First-principles data

Crystal, Symmetry, Case, Theory, Remark, Result
"GaMe3 adsorbed on W(110), with half a layer of O in threefold hollows (2×1)", -, "coverage 0.88 per nm², intact", r2SCAN+rVV10, "at best metastable, as a reacted form is lower in r2SCAN+rVV10", net atoms-in-molecules (Bader) charge on the adsorbate -0.01 e; adsorbate-induced work function change 0.13 eV
tetragonal Al₃Zr, #139, "substitutional Si impurity at the Zr site, D023 structure", PBEsol + defect scattering theory, not checked against measurements, isotropic average of the dilute-limit defect resistivity per at.% 23.9 μΩ cm per at.%
gas-phase reaction Fe(C6H6)(cod) → Fe(cod) + C6H6, -, "cod: 1,5-cyclooctadiene", a collision-limit estimate on ωB97M(2)//PBE0-D3(BJ), not checked against measurements; far from the other functionals; a ground state's spin is unsure, log₁₀ of the upper-bound high-pressure-limit rate coefficient in s⁻¹ at 200 °C -26.8; log₁₀ of the upper-bound high-pressure-limit rate coefficient in s⁻¹ at 300 °C -18.6; log₁₀ of the upper-bound high-pressure-limit rate coefficient in s⁻¹ at 400 °C -12.8
GaP, F-43m, "Sb on Ga's site at the intrinsic stacking fault on (111), charge 0", r2SCAN (VASP), not checked against measurements, "ΔE_seg (site adjacent to the fault plane, nearest position, negative = segregation favored) -0.281 eV; change in the fault energy per 1% of sites (of the Ga sites, estimated for a dilute random solution) -5.0 mJ/m²"
CHNC* → CH* + CN* on Co/Si-terminated CoSi(100), -, -, r2SCAN+rVV10//rev-vdW-DF2, the same calculation in rev-vdW-DF2 missed its lab check; the slab's lower magnetic state isn't used, activation barrier relative to the adsorbed reactant 1.00 eV
gaseous SbCl3(PH3), -, name: trichloro(phosphine)antimony, B2GP-PLYP-D3(BJ)//ωB97X-D3(BJ), not checked against measurements; DFT may falsely share the charge between the ion's pieces, adiabatic ionization potential (cation consists of loosely bound fragments) 8.93 eV
the gas-phase dissociative electron attachment e⁻ + NtBu → (CH3)2CN + CH3⁻, -, parent molecule: tert-butylnitrene, B2GP-PLYP-D3(BJ)//ωB97X-D3(BJ), not checked against measurements, thermochemical onset at 0 K 0.74 eV
"clean, distorted cubic TaN(100) surface", -, "surface Ta atom (bonded to 5 N, and to O and C of the adsorbate; 0.6 Å below the adsorbate-free surface's top heavy atom; one of 2 alike) beside intact adsorbed Mo(CO)6, coverage 0.65 per nm²", r2SCAN ΔSCF on r2SCAN+rVV10 geometries, "its lab check passed, but had no case like this; the thin slab distorts; the surface is metastable, as it has a lower form; the slab is probably too thin, so it may be 0.4 eV off", Ta 4f7/2 BE shift from the substrate signal 0.11 eV; Ta 4f7/2 initial-state shift vs. the substrate line 0.08 eV; final-state term of ΔE_B(Ta 4f7/2) relative to the substrate peak 0.03 eV
"AlCl₃ on hydroxylated wurtzite ZnO (101̄0) with 3.0 on-top OH, 3.0 bridging OH and 3.0 co-adsorbed H₂O molecules per nm²", -, "coverage 0.75 per nm², intact", HSE06-D3//r2SCAN+rVV10, "not checked against measurements; counts from the monomer, though the vapour can be largely dimers; a bond of the surface opens", E_ads (negative for stable adsorption) -2.74 eV
"third TS of the aqueous Ga(OH)₂(H₂O)-SbH₂ + HF reaction (Ga-Sb bond-breaking pathway, cluster model of GaSb)", -, "3 further explicit waters, etchant at 1 mol/L, a path on which the metal first binds the new group; at this point: H transfer", B3LYP-D4/C-PCM, -, length of the Ga–Sb bond to the leaving group 4.188 Å; modulus of the imaginary frequency ω_i 1288 cm-1
InGaZnO₄ in the amorphous state, -, "Zn atom (bonded to 4 O; 3.13 Å from the defect) at an O vacancy holding one H (charge -1; as H on metal; the missing O was bonded to 1 In, 2 Ga and 1 Zn; nearest metals Ga at 2.0 Å, Zn at 2.0 Å, Ga at 2.2 Å, In at 2.4 Å and Zn at 3.3 Å)", HSE06 on r2SCAN geometries, "such values missed their lab check; a learned potential made the glass; it may ionize in a larger cell; metals trap two of the electrons, and in HSE06 such forms are almost never as stable as charge +1; the sign means little, as η is near 1", ⁶⁷Zn quadrupolar coupling constant C_Q -18.3 MHz
"oxygen interstitial defect in a-In-Zn-O, In/Zn = 1/2", -, "at a site where it rests at charge 0 as a peroxide ion, with O bonded to In at 2.23 Å, In at 2.32 Å, and O bonded to In at 2.19 Å, In at 2.29 Å, In at 2.41 Å, Fermi level at the conduction band minimum, against ½O2", HSE06, "a learned potential made the glass; not checked against measurements, and a related check on crystals missed; a single hole may be bound too weakly; one site in one model", "defect formation energy, q = -1 0.48 eV"
intermediate formed when Ti(CH₃)Cl₃ undergoes gas-phase ligand exchange with AlH₃ to yield TiHCl₃ and AlH₂(CH₃), -, "singlet, with both the old and the new bonds", ωB97X-D3(BJ), -, length of the Ti–C bond that is cleaved in the reaction 2.22 Å; Mayer bond order (MBO) of the Ti–C bond cleaved during the reaction 0.74; length of the Al–H bond that is cleaved in the reaction 1.65 Å; Mayer bond order (MBO) of the Al–H bond cleaved during the reaction 0.46; titanium–hydrogen distance for the bond that the reaction forms 1.83 Å; Ti-H Mayer bond order (bond formed by the reaction) 0.47
In₂O₃ in the amorphous state, -, "O atom (bonded to 4 In; 2.87 Å from the defect) at an O vacancy holding two H (charge 0; as two H on metals; the missing O was bonded to 4 In; nearest metals In at 2.0 Å, In at 2.1 Å, In at 2.9 Å, In at 3.2 Å and In at 3.6 Å)", LAK on r2SCAN geometries, such values missed their lab check; a learned potential made the glass; the structure isn't a minimum in HSE06, C_Q(¹⁷O) 1.94 MHz
isolated system of one neutral manganese atom and one neutral iridium atom, -, "lowest electronic state found, spin-unrestricted", scalar-relativistic MP2, unlike r2SCAN's, number of excess majority-spin electrons at a distance of 1.5 Å 0.00; number of excess majority-spin electrons at a distance of 1.6 Å 0.00
non-crystalline In–Ga–Zn oxide with [In]:[Ga]:[Zn] = 1:3:2, -, "Ga atom (bonded to 4 O; 3.43 Å from the defect) at an O vacancy holding one H (charge +1; as H on metal; the missing O was bonded to 1 In, 1 Ga and 2 Zn; nearest metals Ga at 1.7 Å, Zn at 2.1 Å, Zn at 2.3 Å, In at 2.8 Å and Ga at 3.5 Å)", r²SCAN, such values missed their lab check; a learned potential made the glass, nuclear quadrupole coupling constant C_Q of ⁷¹Ga 18.2 MHz; electric field gradient asymmetry parameter 0.36
"TiN(111), with a full layer of O in the places of the next N, and H on one O in three, carrying the product of Mo(CO)6 → Mo(CO)5* + CO", -, "reaction Mo(CO)5* + H2 → MoH(CO)5* + H* (with that H on an atom that held the fragment), 0.93 nm² cell", r2SCAN+rVV10, not checked against measurements; the precursor's own reaction is doubtful; the saddle may be that of another motion, activation barrier from the adsorbed state 0.89 eV; energy of the transition state with respect to the separated reactants 0.78 eV
parallel bilayer of WSi2N4 on MoSi2N4 in AbBcBbA BcCaCcB stacking, -, "sites lettered from the bottom, anions in capitals, strained to a common lattice", LDA, not checked against measurements, van der Waals gap (distance between facing atomic planes) 2.999 Å; potential step (top vacuum minus bottom vacuum) 138.7 mV; interlayer shear mode (SM) frequency for rigid layers 15.5 cm-1; interlayer breathing mode of rigid layers 25.7 cm-1
"NH₂- and NH-covered beta-phase Si₃N₄(0001) (6.0 and 6.0 per nm², respectively)", -, "N atom (in AlCl2H5HfN3; bonded to 2 H and Hf) of the adsorbed product of the step Hf-N-H* + AlCl3 → Hf-N-AlCl2* + HCl (earlier: HfCl4 binds at N-H and loses Cl as HCl, then NH3 replaces the grafted group's Cl with NH2, releasing HCl (three times)), coverage 0.67 per nm²", r2SCAN ΔSCF on r2SCAN+rVV10 geometries, "its lab check passed, but had no case like this; the product may have lower forms", nitrogen 1s ionisation energy referred to the adsorbate-free surface's vacuum level after calibration against a single measured line 400.75 eV; N 1s BE shift from the substrate signal 0.33 eV; N 1s initial-state shift vs. the substrate line -0.42 eV; final-state term of ΔE_B(N 1s) relative to the substrate peak 0.75 eV
LaF₃(s), P-3c1, etch reaction LaF3(s) + 2 CH3OH(g) → LaF(OCH3)2(g) + 2 HF(g), rev-vdW-DF2//r2SCAN+rVV10, only r2SCAN+rVV10 has a lab check's verdict, overall energy of reaction per atom etched 5.16 eV
H-passivated GaN(0001), -, "reaction Ga(CH3)3(g) + H* → Ga(CH3)2* + CH4(g) (exchange with a surface group; the molecule's C atom bonds to the surface group's H atom, and the rest of the molecule stays on the surface) at a surface Ga atom, H on three top atoms in four, 1.05 nm² cell", r2SCAN+rVV10, not checked against measurements; other bonds change too; the product isn't quite the equation's, E(separated products) − E(separated reactants) 0.22 eV; reaction energy excluding product desorption (separated reactants to adsorbed products) 0.09 eV; product desorption energy 0.14 eV
"silicon (001) (clean, 2x1 reconstruction)", -, "band of the Si-H stretch of SiH bonded to three Si (one mode per cell) at the reacting site after the step SiH3CH3(g) → SiH2CH3* + H* (at neighbouring atoms of two dimers in one row (bare Si and bare Ge)), 2.4 nm² cell", PBEsol, the product may have lower forms, wave number (harmonic) 2077 cm-1
non-crystalline In–Ga–Zn oxide with [In]:[Ga]:[Zn] = 4:1:1, -, "Zn atom (bonded to 4 O; 3.97 Å from the defect) at an O vacancy (charge +2; the missing O was bonded to 1 In, 1 Ga and 2 Zn; nearest metals In at 2.3 Å, Zn at 2.4 Å, Zn at 2.5 Å, Ga at 3.1 Å and Zn at 3.2 Å)", r²SCAN, such values missed their lab check; a learned potential made the glass; includes a lasting rearrangement of the glass, ⁶⁷Zn quadrupolar coupling constant C_Q 14.6 MHz; electric field gradient asymmetry parameter 0.35
α-quartz SiO₂, #154, "S–B complex (S_O–B_Si), charge -1, C1 symmetry, local vibrational mode: the 2nd highest of 2, in a phonon gap", HSE06 at r2SCAN's lattice, "its lab check passed, but had no case like this; may lie within the host's longitudinal optical band", wave number within the harmonic approximation 922 cm-1